DFT results

rev-vdW-DF2 run on MnPTe3 [R-3] finished: energy of formation = 0.01 eV per atom
SevenNet-l3i5 (machine-learned potential) run on Ru4RhCo3 [Pmm2], +2% biaxial strain in the (001) plane finished: energy relative to the unstrained cell = 9.547 meV/atom, mean in-plane stress, positive in tension = 5.799 GPa
PBE+D3(BJ) run on GeSnS2Se2, 2D sheet finished: ionization potential = 5.79 eV
SevenNet-0 (machine-learned potential) run on Gd2AuSb4 [P-4m2] finished: bulk modulus = 65 GPa